Computed values

HSE06 on r2SCAN geometries run on a-InGaZnO4 at a low density of 4.75 g/cm³, Ga atom (bonded to 4 O at 1.84 to 1.90 Å), pristine structure from quench run 5 (remark: such values missed their lab check; a learned potential made the glass) finished: gallium-71 quadrupolar coupling C_Q = 23.4 MHz